Simulation summary

formula & space group & functional & result \\
\hline
Na3CePu3S8 & R-3m & r2SCAN+rVV10 & energy of formation -1.92 eV/atom \\
Y4ZrAl5 & P4/mmm & r²SCAN & shear modulus 28.8 GPa; Young's modulus 76.1 GPa; Poisson ratio 0.32; density 4.28 g/cm³; hydrostatic bulk modulus 70.9 GPa; universal anisotropy index 16 \\
W2CoRh & P4/mmm, No. 123 & r²SCAN & mean interband ε2 from 800 to 2500 nm 35 \\
HfMnRh2 & Fm-3m, No. 225 & r²SCAN & colour CIELAB (L*) 73; colour CIELAB (a*) 5; colour CIELAB (b*) 1; colour CIELAB (C*) 5 \\
CsSrGaSe3 & Cmcm & r2SCAN+rVV10 & nearest neighbours (Ga–Se) 2.36 Å; nearest neighbours (Sr–Se) 3.05 Å; nearest neighbours (Cs–Se) 3.66 Å \\
K2MgNpTe4 & P2/m, No. 10 & r2SCAN+rVV10 & energy of formation -1.20 eV/atom \\
Ac2NTeF & I-4m2, No. 119 & r2SCAN+rVV10 & electrons per atom (filled shells, Ac 6d) 1.5; band centre from the valence band top (filled shells, Ac 6d) -3.24 eV; electrons per atom (filled shells, Ac 5f) 0.5; band centre from the valence band top (filled shells, Ac 5f) -2.94 eV; electrons per atom (filled shells, N 2p) 3.8; band centre from the valence band top (filled shells, N 2p) -1.13 eV \\
C20H24CuN18O8 & P-1, No. 2 & r2SCAN+rVV10 & mean Bader charge (Cu) 1.23 e; mean Bader charge (C) 0.26 e; mean Bader charge (O) -0.75 e; mean Bader charge (N) -0.30 e; mean Bader charge (H) 0.20 e \\